Calculated properties

crystal & space group & system & theory & remark & result \\
\hline
BiSbSTe2 & No. 160 & isolated sheet, 3 ML & LDA & doubtful & valence band maximum below the vacuum level 4.11 eV \\
YScInN3 & No. 44 & - & PBE0 & - & computed energy band gap 2.96 eV \\
ZrVC2 (11-20) surface & No. 166 & thickness t = 6.2 Å & r²SCAN & - & workfunction 3.33 eV \\
CuNiZn2S8 & P-1 & - & GGA-PBEsol & - & density of states within about 0.4 eV of the Fermi energy 0.392 states/eV per atom; energy relative to the composition-weighted average of NiZnS4 and CuZnS4 in their P21/c forms -1.737 meV/atom; arithmetic mean of the Voigt and Reuss shear moduli 46.98 GPa; Young's modulus E in the Hill approximation 121.9 GPa; highest Γ-point phonon frequency of the simulation cell 481.3 cm⁻¹; Poisson's ratio νH in the Hill approximation 0.298 \\
SnSi7 & Pm & - & GGA-PBE & doubtful: so small a gap may close between the k-points & computed energy band gap 0.09 eV \\
BeAlGaO4 & No. 11 & - & GGA-PBEsol & - & harmonic average of the effective mass of holes over crystal directions 2.574 m_e \\
scotlandite (PbSO3) & - & (010) surface, thickness t = 5.3 Å & MACE-MPA-0 (machine-learned potential) & - & γ_surf 0.23 J/m^2 \\
HfZr2TaS8 & No. 3 & isolated sheet, 1L & optB88-vdW & - & workfunction 5.60 eV \\
FeNi2 (100) surface & No. 139 & thickness t = 6.3 Å & GGA-PBE & - & density of states within about 0.2 eV of the Fermi energy 1.002 states/eV per atom; DOS spin polarization near EF -65.77 %; largest local spin magnetic moment μ_spin 2.941 μ_B \\
Si5Ge7N16 & No. 1 & - & GGA-PBEsol & doubtful: it includes the strain energy of another functional's geometry & E_f -0.69 eV per atom \\
NiAg (11-20) surface & No. 187 & thickness t = 5.4 Å & r²SCAN & doubtful & net magnetic moment μ 0.30 μ_B/atom \\
Hf2TiS6 & No. 12 & isolated sheet, 2 ML & r2SCAN+D3(BJ) & - & computed energy band gap 0.87 eV \\
Ag3Cu2Cl5 & No. 12 & - & revPBE+D3(BJ) & doubtful: it includes the strain energy of another functional's geometry & E_f -0.34 eV per atom \\
Si6CGe5 & No. 25 & neutral carbon vacancy defect, relative to the pure elements, supercell of 48 atoms & GGA-PBE & - & defect formation energy 0.32 eV \\
4H-Cu (0001) surface & No. 194 & thickness t = 10.3 Å & LDA (VWN) & - & density of states within about 0.2 eV of the Fermi energy 0.328 states/eV per atom \\
A15 V3Al & - & - & GGA-PBE & - & largest local spin magnetic moment μ_spin 0.182 μ_B \\
VTaNbC3 & No. 156 & hafnium at the niobium position, sublattice concentration 1/4 & rVV10 & doubtful: the cells may differ in a second way, such as a distortion that only some of them made, so their differences needn't come from the stated change & density of states within about 0.4 eV of the Fermi energy 0.376 states/eV per atom \\
NiCu4 (001) surface & No. 12 & thickness t = 16.3 Å & GGA-PBE & - & average nearest-neighbor distance 2.504 Å; slab thickness between the outermost nuclei 14.98 Å; closest atom–atom distance 2.455 Å \\
hexagonal InN (11-20) surface & - & thickness t = 3.6 Å & GGA-PBE & - & γ_surf 1.04 J/m^2 \\
K2TaBiO6 & No. 225 & - & GGA-PBE & - & θD from elastic constants 514.5 K \\
TiSiO4 & No. 216 & - & GGA-PBEsol & - & computed widest DOS gap near the Fermi level EF 4.128 eV; computed HOMO-LUMO energy gap ΔEHL 4.128 eV \\
Pt2GeSi & - & (100)-oriented film, t_film ≈ 8 Å, surface ∥ parent {110}_tet & PW91 & - & density of states within about 0.2 eV of the Fermi energy 0.288 states/eV per atom \\
Hf4ZrTi3S16 & No. 164 & neutral native hafnium interstitial, periodic cell with 24 atoms & PBE+D3(BJ) & doubtful & total spin magnetic moment of the cell 0.384 μ_B; largest local spin magnetic moment μ_spin 0.076 μ_B \\
LiIr & P-6m2 & Co substituting for Ir, 1 in 18 & SevenNet-0 (machine-learned potential) & - & substitutional energy 0.32 eV \\